Computed values

Task: estimate the HSE06 result for tetragonal CaO₆RuSr₂ (I4/m).
Answer: maximum zone-centre vibrational frequency of the computational cell 780.0 cm⁻¹ and largest single-site spin moment (m_max) 1.189 μ_B

Q: What does PBEsol give for tetragonal CuP₂Ti (P4/nmm) (remark: without LO-TO splitting)?
A: The highest optical phonon frequency at Γ is 370 cm⁻¹.

Q: What does r²SCAN+SOC give for rhombohedral Al₃LaPt₄ (R3̄m) (biaxially strained by +2.25% in the (112̄0) plane)?
A: The calculated band gap Eg is 0.0 eV.

Task: estimate the SevenNet-0 (machine-learned potential) result for tetragonal Al₅Ni₄Ta (P4/mmm) (remark: without LO-TO splitting).
Answer: highest optical phonon frequency at Γ 342 cm⁻¹